Sc2BiO4Cl in P4/mmm, neutral point defect V_Bi, pure-element reservoirs, 32-atom supercell; MACE-MPA-0+D3(BJ) (machine-learned potential); ΔEf: 4.78 eV
ordered Ga0.5Al0.5As0.5Sb0.5 in P3m1, point defect Ge_Sb, 1 in every 9, with -2% equibiaxial strain parallel to (0001) in the ordered crystal's frame; PET-MAD-S 1.6+D3(BJ) (machine-learned potential); substitution energy: 0.36 eV
(001)-oriented rock salt LaSb surface, 19.4 Å thin film; DFT-PBE; theoretical energy band gap: 0.00 eV; vs expt.: bulk LaSb (NaCl type, Fm-3m): band gap 0 eV (a metal, no gap)
ScInAl2O6 in R3, point defect Pb_Al (site 1 of 2), 1 out of 8; DFT-PBEsol; a: 5.187 Å; length of lattice vector c: 13.65 Å; average distance from the dopant site to its 6 nearest neighbors: 2.264 Å; volume change per atom: 6.132 %